formula, theory, remark, work of separation [J m-2]
Σ11 (332)[1-10] symmetric tilt grain boundary in diamond-cubic Ge, r2SCAN, not checked against measurements; may not be converged; may depend on the cell's size, 2.08
Σ41 (443)[1-10] symmetric tilt grain boundary in bcc Ta, RPBE, not checked against measurements; may depend on the cell's size, 3.76